Compound  Space group  System  Method  Remark  Result
MgPb5SSe5  P2/m  -  r2SCAN  without LO-TO splitting  highest zone-center phonon 207 cm⁻¹
Cd3HgZn2Te6  P3m1, no. 156  -  AM05  doubtful: the gap is so narrow that the bands may be inverted  hole mass (harmonic mean over directions) 0.083 m_e
Na2HfTeO6  R-3  -  HSE06+BSE  -  binding energy of the lowest direct exciton 0.787 eV; refractive index at 589 nm with excitons 1.914
PbSnSSe  P2/m, no. 10  +1.6% (010) biaxial strain  HSEsol+SOC  -  energy relative to the unstrained cell 6.422 meV/atom; mean in-plane stress, positive in tension 1.611 GPa
CdSnO3 (cadmium metastannate)  P21/m, no. 11  under uniaxial strain of -2.25% in the [010] direction, other dimensions fixed  r2SCAN+D3(BJ)  -  lowest optical phonon at the zone centre (negative if imaginary) 56.19 cm⁻¹; mean electronic relative permittivity 3.941; long-wavelength refractive index (mean over directions) 1.985
ordered PtSe1.5Te0.5  P3m1, no. 156  P = 0.5 GPa  r2SCAN+D3(BJ)  -  density of states within about 0.2 eV of the Fermi level 0.262 states/eV per atom
RbLiO  F-43m, no. 216  -  r2SCAN  -  onset of strong absorption (10 per μm) 3.392 eV; reflectance at 589 nm 10.19 %; refractive index at 589 nm 1.938; extinction coefficient at 589 nm 0.000; refractive index at 193 nm 1.988; extinction coefficient at 193 nm 0.389
Ru5Pt  P-62m, no. 189  -  HSE06  -  volume 13.5 Å³ per atom